Simulation summary

At the HSE level, NbW4Mo [C2/m] shows a density of states within about 0.2 eV of the Fermi energy of 0.304 states/eV per atom, a G_Hill of 139.2 GPa, a Young's modulus (Voigt–Reuss–Hill average) of 361.2 GPa, a ν_H of 0.298, a longitudinal sound velocity v_l (polycrystalline) of 5.500 km/s and a transverse acoustic velocity v_T in polycrystalline form of 2.952 km/s.

At the r²SCAN level, Co3CuAl4 [P4/mmm] (+1.2% uniaxial strain along [100]) shows a density of states within about 0.2 eV of the Fermi energy of 0.375 states/eV per atom, an E_strain of 1.180 meV per atom and a σ_uniaxial (tensile > 0) of 2.680 GPa.

At the LDA level, MgAuAs [P63/mmc] (on the lattice of MgAuP) shows a density of states within about 0.2 eV of the Fermi energy of 0.184 states/eV per atom.

At the LDA level, Al4FeMn3 [P4/mmm] shows a density of states within about 0.2 eV of the Fermi energy of 0.817 states/eV per atom, a spin polarization near the Fermi level of -61.38 %, a largest single-site spin moment (m_max) of 1.808 Bohr magnetons, a spin-orbit-induced magnetic anisotropy energy (positive for an easy axis) of 0.112 meV per atom, a MAE per unit volume (positive for easy-axis anisotropy) of 1.514 MJ/m³ and an orbital moment of the most magnetic element of 0.065 Bohr magnetons.

According to GGA-PBEsol, AsAuC2Ta4 [P-6m2] (+1.6% biaxial strain in the (0001) plane, other dimensions held) has a density of states within about 0.2 eV of the Fermi energy of 0.349 states/eV per atom, an E_strain of 10.77 meV per atom and an average in-plane stress (tensile positive) of 7.525 GPa.

According to LDA, Hf4InGa [Cmmm] (+1.2% uniaxial strain along [010]) has a density of states within about 0.2 eV of the Fermi energy of 0.439 states/eV per atom.

According to r²SCAN, C2CoFeNi4Zn2 [I4/mmm] has a density of states within about 0.2 eV of the Fermi energy of 0.498 states/eV per atom, a G_Hill of 98.03 GPa, a Young's modulus (Voigt–Reuss–Hill average) of 257.0 GPa, an elastic constant C11 of 315.7 GPa, an elastic constant C12 of 215.2 GPa and an elastic constant C13 of 125.1 GPa.

According to GGA-PBEsol, Ag3PTe4 [P-43m] has a density of states within about 0.2 eV of the Fermi energy of 0.496 states/eV per atom, a G_Hill of 6.30 GPa, a Young's modulus (Voigt–Reuss–Hill average) of 18.15 GPa, an elastic constant C11 of 55.88 GPa, an elastic constant C12 of 49.73 GPa and an elastic constant C44 of 10.14 GPa.

At the HISS+SOC level, Ge4Ti2Y [Immm] shows a density of states within about 0.2 eV of the Fermi energy of 0.360 states/eV per atom.

At the r²SCAN level, PtTa8 [I4/mmm] shows a density of states within about 0.2 eV of the Fermi energy of 0.710 states/eV per atom.

According to rVV10, GeSeTe [Immm] (at 4.5 GPa) has a density of states within about 0.2 eV of the Fermi energy of 0.397 states/eV per atom.

According to GGA-PBEsol, ScSi2 [C2/m] has a density of states within about 0.2 eV of the Fermi energy of 0.417 states/eV per atom.

At the rMS-RPBEl level, Ag2SrSnSe4 [I-42m] shows a density of states within about 0.2 eV of the Fermi energy of 0.031 states/eV per atom.

At the r²SCAN-L level, Hf3Ta5 [P4/mmm] shows a density of states within about 0.2 eV of the Fermi energy of 1.452 states/eV per atom.

According to GGA-PBEsol, Ag2Si2Sr [I4/mmm] (-1% biaxial strain in the (001) plane) has a density of states within about 0.2 eV of the Fermi energy of 0.285 states/eV per atom, an E_strain of 1.551 meV per atom and an average in-plane stress (tensile positive) of -1.268 GPa.

At the BLYP level, CFeLaN [P4/nmm] (at 10 GPa) shows a density of states within about 0.2 eV of the Fermi energy of 0.372 states/eV per atom.